Computed values

Co1 Na1 Ni3 O8 (space group P-3m1) was studied in r²SCAN+rVV10, where its density equals 4.88 g/cm³, its energy above competing phases equals 1 meV/atom and its cohesive energy equals 4.55 eV/atom.
Co3 O6 Tl1 (space group C2/m) was studied in r²SCAN+U, where its density equals 7.16 g/cm³ and its energy above competing phases equals 44 meV/atom.